Task: estimate the PBEsol ΔSCF on r2SCAN+rVV10 geometries result for a surface Mo atom (bonded to O and 10 Mo, and to C of the adsorbate; 1.1 Å below the adsorbate-free surface's top heavy atom) beside intact adsorbed CF2 on Mo(110) with half a monolayer of O adsorbed at three-fold hollows in a (2×1) pattern (coverage 0.89 × 10¹⁴ cm⁻²) (remark: its lab check passed, but had no case like this).
Answer: Mo 3d5/2 BE (vs. E$_F$, one-point calibration to experiment) 227.93 eV and Mo 3d5/2 binding energy shift relative to the substrate peak 0.03 eV